{"compound": "orthorhombic Hf0.5Zr0.5O2 thin film between (111)-oriented TiN electrodes, with 5.6 additional oxygen atoms per square nanometer", "system": "O atom (bonded to 2 Zr at 2.13 to 2.16 Å and 2 Hf at 2.17 to 2.22 Å; 2.9 Å from the defect's centre; 4.3 Å into the orthorhombic Hf0.5Zr0.5O2 from the electrode's outer plane that the polarization points towards) at C on O's site (1.4 Å outside the electrode's outer plane that the polarization points towards) in a stack", "method": "r2SCAN meta-GGA", "remark": "one small model of the interface; the oxide has a head-to-head domain wall", "topological (Bader) charge of O in the ground state [e]": -1.38, "electron gain on the core-hole atom in bands within about 1 eV of the Fermi level": 0.00}
{"compound": "gas-phase dissociative electron attachment e⁻ + GeH3(NHMe) → GeH2(NHMe)⁻ + H", "method": "CCSD(T)//ωB97X-D3(BJ)", "remark": "not checked against measurements", "thermodynamic threshold energy at 0 K [eV]": 1.96}
{"compound": "rhombohedral CaSi2", "space_group": "R-3m", "system": "random vacancies on the Ca sublattice, 18% of Ca sites, equivalent to 6.1 per 100 total lattice sites", "method": "r2SCAN on PBEsol geometries", "density of states at the Fermi level [states/(eV atom)]": 0.20}
{"compound": "substitutional I impurity at a lattice site 3.9 Å beneath the (100) surface of Pd", "method": "RPBE on rescaled rev-vdW-DF2 geometries", "remark": "the same calculation in rev-vdW-DF2 missed its lab check on pure metals", "energy to replace one palladium atom with iodine, referred to gaseous HI less half a molecule of H2 and to solid palladium [eV]": 0.73}
{"compound": "neutral Si–O bond hydrolysis in Si(OH)2F–OSiH3 (SiO2 cluster model) in water", "system": "in pure water, 3 extra waters treated explicitly, associative pathway other than the most favorable one found", "method": "PBE0-D3(BJ)/SMD//B3LYP-D4", "remark": "this method missed its lab check", "maximum Gibbs energy rise from the reactants or any minimum to a later transition state at 25 °C [kJ mol⁻¹]": 63.3}
{"compound": "monoclinic InGaZnO4", "space_group": "P2/m", "system": "Al–vacancy defect pair (Al_Ga–V_Ga), Ga and Zn ordered in rows, charge -2, spin 1/2, about Cs symmetry, nucleus: In with 6 O at 2.15 to 2.23 Å, 4.4 Å from the atom with the most spin, mean of 2 alike", "method": "DD-PBE0 on HSE06 geometries", "remark": "the isotropic part lacks core polarization", "isotropic part of the ¹¹⁵In hyperfine interaction [MHz]": -10.8, "anisotropic ¹¹⁵In hyperfine interaction constant b (A∥ = a + 2b) [MHz]": 0.52}
{"compound": "amorphous In-Ga-O with In:Ga = 1:1", "system": "hydroxyl's O at an O vacancy holding two H (charge +2)", "method": "LAK ΔSCF on r2SCAN geometries", "remark": "a learned potential made the glass; without the cell's charged background, about 0.2 eV higher per unit of positive charge; some sites aren't minima in HSE06", "mean O 1s core-level binding-energy shift over 4 sites (relative to the O mean in the defect-free film) [eV]": 1.67, "lowest of 4 site-resolved oxygen 1s binding-energy shifts, with the oxygen mean in the defect-free film taken as zero [eV]": 1.54, "O 1s core-level binding energy shift relative to the O average in the defect-free film (maximum over 4 sites) [eV]": 1.78}
{"compound": "gas-phase dissociative electron attachment e⁻ + AlCl(NHMe) → Al(NHMe) + Cl⁻", "method": "ωB97M-V//ωB97X-D3(BJ)", "remark": "not checked against measurements", "thermodynamic threshold energy at 0 K [eV]": -0.37}
{"compound": "4H-SiC(000-1) with bilayer-height steps and H termination away from the reaction site", "system": "reaction GeH4(g) → GeH3* + H* (dissociative adsorption) at two neighbouring atoms of a step's edge (bare Si and bare Si), surface supercell of 2.62 nm²", "method": "r2SCAN+rVV10", "interatomic distance of the newly created Ge-Si bond in the reaction product [angstrom]": 2.41, "interatomic distance of the newly created H-Si bond in the reaction product [angstrom]": 1.50}
{"compound": "gas-phase reaction e + MgBr(NH2) → Mg(NH2) + Br⁺ + 2e", "method": "B2GP-PLYP-D3(BJ)//ωB97X-D3(BJ)", "remark": "not checked against measurements", "thermodynamic threshold energy at 0 K [eV]": 15.86}
{"compound": "monoclinic HfO2(-111) fluorinated to 18.3 F atoms/nm²", "system": "intact adsorbed HfCl4, adsorption density 0.76 nm⁻²", "method": "r2SCAN on r2SCAN+rVV10 geometries", "remark": "the surface is metastable, as it has a lower form; partly dissociated, with a bond stretched by over 18%; a bond of the surface opens", "change in vacuum level on adsorption (after minus before) [eV]": 0.31}
{"compound": "single Ru adatom on one layer of pseudomorphic Co on Rh(111)", "method": "r2SCAN+rVV10", "remark": "this method missed its lab check on metal adatoms; it's partly embedded in the top layer; functionals disagree on its spin; the added element's arrangement is assumed", "atomic adsorption energy with respect to the isolated atom (negative means binding) [eV]": -5.290}
{"compound": "an isolated pair of neutral Ti and Pb atoms", "system": "lowest electronic state found, relative to the separate atoms", "method": "scalar-relativistic Hartree-Fock", "remark": "not checked against measurements; lacks spin-orbit coupling, which matters here", "V(r = 1 Å) [eV]": 197.0, "V(r = 1.1 Å) [eV]": 133.3, "V(r = 1.2 Å) [eV]": 91.72, "V(r = 1.3 Å) [eV]": 63.57, "V(r = 1.4 Å) [eV]": 44.39, "V(r = 1.5 Å) [eV]": 30.74}
{"compound": "wurtzite GaN", "space_group": "P63mc", "system": "F on N's site next to a vacancy of Ga, charge 0, spin 1/2, about C1 symmetry", "method": "PBEsol on HSE06 geometries", "total fluorine spin population [electrons]": 0.00, "total gallium spin population [electrons]": 0.01, "total nitrogen spin population [electrons]": 0.99}
{"compound": "wurtzite AlN with Ca on 16.7% of the cation sites and Zr on 16.7% of the cation sites", "system": "(0001) film at -2% biaxial strain, one quasi-random Al32Ca8Zr8N48 cell", "method": "r2SCAN meta-GGA", "remark": "not checked against measurements", "basal-plane static dielectric constant at fixed strain": 10.16, "static k value along c at fixed strain": 12.49}
{"compound": "GaN (wurtzite), Sc content 16.7% of cation sites", "system": "film orientation (0001), biaxial strain -1%, one Ga40Sc8N48 SQS, switching path: uniform, via layered hexagonal", "method": "GGA-PBEsol", "remark": "not checked against measurements", "energy barrier for polarization reversal [meV per formula unit]": 480.8, "E_reversed − E_initial (dopants fixed in place) [meV per formula unit]": 0.4}